* NaNbO3 (Pm-3m): PBEsol+SOC calculated band gap 1.56 eV; vs lab value: band gap = 3.29 eV (cubic perovskite)
* CsCu3S2 (P-3m1), -4.5% uniaxial strain along [1-100]: DFT (PBE) (remark: doubtful) unit cell dimension c 6.846 Å, shortest center-to-vertex distance in the Cs coordination polyhedron 3.601 Å, average lateral strain 1.769 %
* Ga2SeTe2, nanosheet, on the lattice of Sb2SeTe2: DFT (PBEsol) average nearest-neighbor distance ⟨dNN⟩ 2.757 Å, thickness between the outermost atoms 6.112 Å, average of the 6 shortest interatomic distances from the Ga site 2.859 Å
* ilmenite magnesium titanium trioxide: DFT (PBEsol) lattice parameter along the a axis 5.050 Å, unit cell dimension c 13.85 Å, density ρ 3.913 g/cm^3, average nearest-neighbor distance ⟨dNN⟩ 1.901 Å, shortest center-to-vertex distance in the Ti coordination polyhedron 1.865 Å, largest Ti–ligand distance in the first coordination shell 2.095 Å; vs lab value: a = 5.054, c = 13.898 Å (geikielite, ilmenite type, 299 K, X-ray diffraction), density = 3.85 g/cm³
* MgGeSi2P4 (I-4, #82): DFT (PBE) average volume per atom 21.0 Å^3/atom
* B2 CoFe, -3% uniaxial strain along [110]: CHGNet 0.3.0 (machine-learned potential) lowest Γ-point phonon frequency excluding acoustic modes (imaginary reported as negative) 143.6 cm⁻¹
* O3-sodium chromium oxide (R-3m, #166), on the lattice of NaGaO2: DFT (PBEsol) hole effective mass mh* harmonically averaged over directions 3.932 mₑ, largest atomic spin magnetic moment 2.831 μ_B
* orthorhombic dibarium silicate, at 1.5 GPa: HSE06@PBE calculated lowest direct band-gap energy E_dir 6.704 eV